First-principles data

Formula	Case	Functional	Remark	Reaction energy of N-for-Ti substitution by NH3 gas, with 3/2 H2(g) and solid Ti as by-products [eV]	Segregation energy ΔE_seg referenced to a like site 4.7 Å beneath the surface (negative values favour this site) [eV]
N_Ti in TiSi2(111) (C54 phase, Si-terminated, site depth 1.8 Å)	c > b > a cell setting, N does not stay on the site when relaxed	r²SCAN+rVV10 on rescaled rev-vdW-DF2 geometries	the same calculation in rev-vdW-DF2 missed its lab check on pure metals; the clean surface is partly reconstructed; metastable, as the impurity lies over 1 eV lower away from the site	4.58	0.00